{"compound": "free-standing (101) slab of tetragonal (P42/nmc) Hf0.5Zr0.5O2 with 4 cation layers", "system": "Miller indices referred to a 3.6 × 3.6 × 5.2 Å cell, alternating Hf and Zr planes, clean surface", "method": "HSE06 on r²SCAN+rVV10 geometries", "remark": "not checked against measurements", "surface energy (mean of both faces) [J/m²]": 1.18, "energy relative to the bulk monoclinic (P21/c) phase [meV per cation]": 538.2, "energy of the crystal that it was cut from relative to the bulk monoclinic (P21/c) phase [meV per cation]": 124.8, "magnitude of the difference between its faces' vacuum levels [eV]": 0.01}